Formula & System & Theory & Remark & ¹⁷O NMR quadrupolar coupling parameter C_Q [MHz] \\
\hline
amorphous 5:1:6 indium-gallium-zinc oxide & O atom (bonded to 2 In and 2 Zn; 3.67 Å from the defect) at interstitial H (charge -1; as a hydroxyl; nearest metals Zn at 2.3 Å, Zn at 2.4 Å, Zn at 2.5 Å, In at 2.9 Å and Zn at 2.9 Å) & LAK on r²SCAN geometries & such values missed their lab check; a learned potential made the glass; it may ionize in a larger cell; metals trap two of the electrons, and in HSE06 such forms are almost never as stable as charge +1; includes a lasting rearrangement of the glass & -1.49 \\
amorphous oxide of In and Ga in the atomic ratio 1:5 & O atom (bonded to 1 In and 2 Ga; 3.74 Å from the defect) at an O vacancy (charge 0; the missing O was bonded to 3 Ga; nearest metals Ga at 1.5 Å, Ga at 1.5 Å, Ga at 3.4 Å, Ga at 3.7 Å and Ga at 3.7 Å) & LAK on r²SCAN geometries & such values missed their lab check; a learned potential made the glass; includes a lasting rearrangement of the glass; the sign means little, as η is near 1 & 3.82 \\
amorphous 10:1:1 indium-gallium-zinc oxide & O atom (bonded to 3 In and 1 Ga; 3.99 Å from the defect) at an O vacancy with one H 3.3 Å away (charge -1; as H on metal; the missing O was bonded to 2 Ga and 1 Zn; the metals nearest to the vacant site are Ga at 1.6 Å, In at 2.0 Å, Ga at 2.2 Å, Zn at 3.3 Å and In at 3.7 Å) & HSE06 on r²SCAN geometries & such values missed their lab check; a learned potential made the glass; it may ionize in a larger cell; metals trap two of the electrons, and in HSE06 such forms are almost never as stable as charge +1; includes a lasting rearrangement of the glass; the sign means little, as η is near 1 & -2.40 \\
amorphous oxide of In and Ga in the atomic ratio 2:1 & O atom (bonded to 2 In and 1 Ga; 3.37 Å from the defect) at an O vacancy holding one H (charge +1; as H on metal; the missing O was bonded to 2 In and 2 Ga; nearest metals Ga at 2.0 Å, In at 2.0 Å, In at 2.2 Å, Ga at 2.5 Å and Ga at 3.7 Å) & HSE06 on r²SCAN geometries & such values missed their lab check; a learned potential made the glass & 5.19 \\
amorphous 1:3:6 indium-gallium-zinc oxide & O atom (bonded to 1 Ga and 3 Zn; 3.09 Å from the defect) (the lower in coupling of 2 such) at an O vacancy (charge 0; the missing O was bonded to 1 Ga and 3 Zn; nearest metals Zn at 1.4 Å, Ga at 1.6 Å, Zn at 2.4 Å, Zn at 2.6 Å and Zn at 3.3 Å) & HSE06 on r²SCAN geometries & such values missed their lab check; a learned potential made the glass; includes a lasting rearrangement of the glass & -2.00 \\
amorphous In-Zn oxide (In:Zn = 1:3) & O atom (bonded to 1 In and 3 Zn; 3.12 Å from the defect) at an O vacancy with one H 3.4 Å away (charge -1; as H on metal; the missing O was bonded to 4 Zn; the metals nearest to the vacant site are In at 1.8 Å, Zn at 1.9 Å, Zn at 1.9 Å, Zn at 2.7 Å and Zn at 3.1 Å) & HSE06 on r²SCAN geometries & such values missed their lab check; a learned potential made the glass; it may ionize in a larger cell; metals trap two of the electrons, and in HSE06 such forms are almost never as stable as charge +1 & -1.47 \\
amorphous form of In2O3 & O atom (bonded to 3 In; 2.91 Å from the defect) at interstitial H (charge +1; as a hydroxyl; nearest metals In at 2.6 Å, In at 2.7 Å, In at 2.7 Å, In at 2.9 Å and In at 2.9 Å) & LAK on r²SCAN geometries & such values missed their lab check; a learned potential made the glass & 2.34 \\
amorphous In-Ga-Zn oxide (In:Ga:Zn = 2:1:1) & O atom (bonded to 3 In and 1 Zn; 3.95 Å from the defect) at an O vacancy holding two H (charge 0; as two H on metals; the missing O was bonded to 1 In, 2 Ga and 1 Zn; nearest metals Ga at 1.7 Å, Zn at 1.8 Å, In at 2.2 Å, Ga at 3.1 Å and In at 3.7 Å) & HSE06 on r²SCAN geometries & such values missed their lab check; a learned potential made the glass & 2.76 \\